First-principles data

Within HSE06-D3(BJ)//r2SCAN+rVV10, the reaction O-H* + HfCl4 → O-HfCl3* + HCl at a full inhibitor layer of (dimethylamino)trimethylsilane (bound by SiMe3(NMe2) + H* → SiC3H9* + C2H7N; 2.8 per nm²) on a-SiO2 with a surface OH coverage of 4.1 per nm² (1.45 nm² cell) (remark: not checked against measurements; one patch of a glass that a learned potential made; the slab has a lower form) is found to have a TS energy relative to separated reactants of 0.76 eV, an Ea from the adsorbed state of 1.43 eV, a ΔETS, inhibited minus uninhibited surface, each at its best site of 1.49 eV, a reaction energy from the separated reactants to the adsorbed products of 0.03 eV and an energy of the separated products relative to the separated reactants of 0.31 eV.
The reaction [C2H3O2]* + Mo(C6H6)2 → [C2H3O2]Mo(C6H6)* + C6H6 at a full inhibitor layer of acetic acid (bound by AcOH → C2H3O2* + ½ H2; 7.4 per nm²), less one molecule per cell, on bare W(110) (1.48 nm² cell) was studied in r2SCAN+rVV10 (remark: not checked against measurements; a lower path may exist; a structure isn't fully relaxed; from a constrained structure, not a true saddle; the top may be a constrained point on the way into the layer; the true top may be higher), where its TS energy relative to separated reactants equals 2.66 eV.
The reaction Hf(NMe2)4 → C8H23HfN4* + H* (by C-H scission; Hf(NMe2)4 = tetrakis(dimethylamido)hafnium) at a full inhibitor layer of 1,2,4-triazole (bound by triazole → C2H3N3*; 3.8 per nm²), less one molecule per cell, on clean (0001) surface of ruthenium (1.57 nm² cell) was studied in optB88-vdW//r2SCAN+rVV10 (remark: not checked against measurements; an unconfirmed saddle), where its TS energy relative to separated reactants equals -0.34 eV, its Ea from the adsorbed state equals 0.81 eV and its ΔETS, inhibited minus uninhibited surface, each at its best site equals 2.39 eV.
Within r2SCAN+rVV10, the reaction Ru(dmbd)(CO)3 → RuC9H10O3(NH2)* (in which the surface's Si-N bond parts, with what it took from the surface in brackets; Ru(dmbd)(CO)3 = tricarbonyl(2,3-dimethylbutadiene)ruthenium) at a full inhibitor layer of acetic acid (bound by AcOH + NH2* → C2H3O2* + NH3; 4.3 per nm²) on amorphous Si3N4 with surface densities of 4.3 NH2 and 4.3 NH per nm² (1.16 nm² cell) (remark: not checked against measurements; its edge-sharing tetrahedra may be unusually reactive; one patch of a glass that a learned potential made; the slab has a lower form) is found to have a TS energy relative to separated reactants of 0.95 eV, an Ea from the adsorbed state of 1.68 eV, a ΔETS, inhibited minus uninhibited surface, each at its best site of -0.05 eV and a reaction energy from the separated reactants to the adsorbed products of -0.61 eV.
The reaction O-H* + MoO2Cl2 → O-MoO2Cl* + HCl at a full inhibitor layer of phenol (bound by phenol + OH* → C6H5O* + H2O; 3.6 per nm²) on a-Al2O3 with a surface OH coverage of 7.2 per nm² (1.11 nm² cell) was studied in r2SCAN+rVV10 (remark: not checked against measurements; an unconfirmed saddle; one patch of a glass that a learned potential made; the slab has a lower form), where its TS energy relative to separated reactants equals 0.33 eV and its Ea from the adsorbed state equals 0.92 eV.
The reaction MoO2Cl2 → MoO2Cl* + Cl* at a full inhibitor layer of pivalic acid (bound by tBuCOOH → C5H9O2* + ½ H2; 3.9 per nm²) on clean (100) surface of TiN (1.78 nm² cell) was studied in rev-vdW-DF2//r2SCAN+rVV10 (remark: not checked against measurements; its electronic state is in doubt; the reference layer relaxed to a lower form), where its TS energy relative to separated reactants equals 1.59 eV and its ΔETS, inhibited minus uninhibited surface, each at its best site equals 4.84 eV.